Simulation summary

Crystal  Symmetry  Functional  Remark  Result  experimental value
Dy2O2S  P-3m1  r²SCAN+rVV10  4f moments left out  magnetization M 0.00 μB per atom  -
orthorhombic Ga6Ni6Li  #71  r2SCAN  -  rigidity modulus 73 GPa; Young's modulus 186 GPa  -
monoclinic Bi8K2Se13  #12  HSE06  -  calculated band gap 1.34 eV  Bi8K2Se13 (β, P21/m): band gap 0.59 eV (298 K)
orthorhombic Ti2HfGe(111)  #63  PBEsol  -  surface energy γ 2.19 J/m^2  -
cubic Fe21Mn2B6  #225  r2SCAN  -  rigidity modulus 82 GPa; Young's modulus 210 GPa  -
PbZn12Si5O24  P1  r²SCANh  -  calculated band gap 3.38 eV  -
tetragonal TlKGeTe5  #140  HSE06  -  calculated band gap 0.33 eV  -
tetragonal BeAg2SiTe4  #82  r²SCAN+rVV10  -  density 5.72 g/cc; energy above the convex hull of competing phases 3 meV per atom; cohesive energy per atom 3.29 eV per atom  -